DFT results

TiSiO4 (F-43m), +2.4% shear strain between [110] and [001] | r2SCAN (remark: doubtful) | direction-averaged hole mass m_h (harmonic mean): 1.671 m_0